First-principles data

At the HSE level, Cs3VO2(SO4)2 (#13) shows a calculated direct band gap of 4.86 eV and a calculated electronic band gap Eg with SOC included of 4.86 eV.

At the r²SCAN level, HfMn2Pt5 (#139) shows a heat of formation of -0.92 eV atom⁻¹.